compound, space group, system, theory, remark, result
Cr2ZrTaO8, Cmmm, -, r2SCAN, -, calculated band gap 0.00 eV
rhombohedral yttrium oxyfluoride, R-3m, "Mgᵢ migration, rhombohedral, q=+2", HSE06, "The lowest form's or the saddle's largest moves, in the smaller cell and then in HSE06, add up to over 0.8 Å, so HSE06's value is less sure", migration barrier (in all three dimensions) 3.15 eV
olivine-type Mg₂SiS₄, Pnma, "Ni_Mg, Wyck. 4a, frac. coords. 0 0 0", r²SCAN with HSE06 band edges, -, zero phonon line (hole capture at charge -1) 3.24 eV; relaxation energy (hole capture at charge -1) 0.35 eV; mean phonon energy (hole capture at charge -1) 46 meV; lower bound on the Huang Rhys factor (hole capture at charge -1) 7.6; classical barrier to nonradiative capture (hole capture at charge -1) 6.08 eV; emission peak if radiative (hole capture at charge -1) 2.90 eV
monoclinic Ta₂PdS₆, C2/m, "W_Ta, at the defect's most favorable μ limit", r²SCAN+rVV10 with HSE06 band edges, -, formation energy with Fermi level in mid gap 0.92 eV